{"formula": "near-interface V_W in a-HfO2/1L WSe2", "case": "in monolayer WSe2, 3.2 Å from interface 2, coordinated by 6 Se", "xc": "HISS", "remark": "one site in one model; the carrier is trapped on other atoms nearby; not converged with the cell's size; the same calculation in HSE06 missed its lab check", "transition level above valence band of monolayer WSe2 (-3/-4) [eV]": 1.47}
{"formula": "near-interface V_O, amorphous Al2O3 on 1L WSe2", "case": "layer: amorphous Al2O3, distance from interface 1: 5.8 Å, bonded atoms: 4 Al", "xc": "TASK", "remark": "one site in one model; a metastable level in HSE06; the same calculation in HSE06 missed its lab check", "transition level above valence band of monolayer WSe2 (+1/0) [eV]": 1.17}